Computed values

Q: What does r2SCAN-D4//ωB97X-D3(BJ) give for the gas-phase ion-pair formation e⁻ + BMe(OH2) → B(OH2)⁻ (as loosely held pieces) + CH3⁺ + e⁻ (remark: not checked against measurements)?
A: The thermochemical threshold at 0 K is 8.09 eV.

Q: What does transition-state theory on r2SCAN+rVV10 give for the reaction Si-O + NH3 → Si-NH2 + H-O of one molecule with one Si-O bond in amorphous SiO2 (at one 1.63 Å bond picked as typical, with the attacked Si bonded to 4 O, and the leaving O to 2 Si at an angle of 126° to the bond) (remark: not checked against measurements; a learned potential made the glass; other bonds change too; may be several orders of magnitude too high; no tunnelling or back reaction)?
A: The decadic logarithm of the rate in s⁻¹, normalised per bond, with the dissolved molecules in equilibrium with 1 bar of gas at 25 °C is -24.8.